With HSE, we obtain for P_S in freestanding 1L WS2 (2H phase, biaxial strain ε = +2%) a ground-state charge for electron chemical potential at midgap of -1 e, an upper limit of the stable charge-state range of 0.00 e and a lowest stable charge state of -1 e.
Calculations on interstitial H near the interface of amorphous Al2O3 on SnO(001) (in SnO, 0.0 Å from interface 1, +1 charge state attached to 1 O, -1 charge state attached to 1 Sn) with r2SCAN+rVV10 (remark: one site in one model; one charge is only metastable; includes a wider rearrangement of the stack; the H stays a proton, with its electrons on the stack's own atoms; its depth differs with its charge; the same calculation in HSE06 missed its lab check) yield a thermodynamic charge transition level ε(+1/0) referenced to the SnO valence band maximum of 2.08 eV.
With PBE0-D3(BJ)//ωB97X-D3(BJ), we obtain for the gas-phase dissociation GaMe3(thf) → GaMe2(thf) + CH3 (thf: tetrahydrofuran) (remark: not checked against measurements) a bond dissociation energy (BDE) at 0 K of 3.27 eV.
With r²SCAN, we obtain for an O atom (bonded to 2 In and 3 Zn; 3.89 Å from the defect) at interstitial H (charge +1; as a hydroxyl; nearest metals Zn at 2.3 Å, Zn at 2.4 Å, Zn at 2.5 Å, Zn at 2.6 Å and Zn at 3.1 Å) in a-In-Zn-O (cation ratio In:Zn = 1:5) (remark: such values missed their lab check; a learned potential made the glass) a ¹⁷O quadrupole coupling C_Q (eQV_zz/h) of -1.00 MHz and an EFG tensor asymmetry of 0.65.
Calculations on an O atom (bonded to 1 Ga and 2 Zn; 2.69 Å from the defect) at an O vacancy with one H 4.3 Å away (charge +1; as H on metal; the missing O was bonded to 2 In and 1 Ga; the metals nearest to the vacant site are Ga at 1.9 Å, In at 2.4 Å, In at 2.9 Å, Zn at 3.3 Å and Zn at 4.0 Å) in amorphous InGaZnO4 of low density (4.75 g/cm³) with HSE06 on r2SCAN geometries (remark: such values missed their lab check; a learned potential made the glass) yield a ¹⁷O quadrupole coupling C_Q (eQV_zz/h) of -4.30 MHz.
Calculations on an isolated slab with 6 metal-atom layers built from bulk ferroelectric Pca21 HfO2 in the (100) orientation (polar axis ∥ c, surface O-to-F exchange (2 F per O) at a coverage of 1 exchanged O per 25 Å² on each face) with PBEsol on r2SCAN+rVV10 geometries (remark: not checked against measurements; the bare film is only metastable) yield a ΔE per O → 2 F exchange vs. the bare slab (HF in, H2O out, negative if favorable) of -2.465 eV.
With r²SCAN, we obtain for the (N_O–Ta_Hf) defect complex in ordered Hf0.5Zr0.5O2 (space group Pc, #7) (polar orthorhombic phase, Hf and Zr in alternate (001) planes, charge 0, on the O site with 2 Hf at 2.13 to 2.25 Å and 2 Zr at 2.13 to 2.26 Å, atom: Ta with 1 N at 1.97 Å and 6 O at 1.98 to 2.22 Å, part of the defect) a Ta Bader charge q (ground state) of 2.85 e.
Calculations on a C atom (in C4F4; bonded to F and 2 C; C-F 1.35 Å, C-C 1.35 to 1.45 Å) of reacted hexafluorobutadiene (split into 2 × F (on Al) and C4F4 (on Al)) on bare Al(111) slab (0.91 nm⁻² coverage) with RPBE ΔSCF on r2SCAN+rVV10 geometries (remark: its lab check passed, but had no case like this; other products may be lower) yield a C 1s binding energy (referenced to the Fermi level, calibrated to one measured line) of 286.10 eV.